{"formula": "beta-silicon nitride", "sg": "P63/m", "case": "C replacing Si complexed with B replacing Si, charge 0, spin 1/2, about C1 symmetry, nucleus: N with 3 Si at 1.74 to 1.75 Å, 2.76 Å from the atom with the most spin", "xc": "DD-PBE0 on HSE06 geometries", "isotropic ¹⁴N hfcc [MHz]": 6.50, "axial part b of the ¹⁴N hyperfine interaction (A∥ = a_iso + 2b) [MHz]": 3.90, "¹⁴N nuclear quadrupole coupling constant [MHz]": -1.94, "spin density integrated over the atom's Voronoi cell [electrons]": 0.066}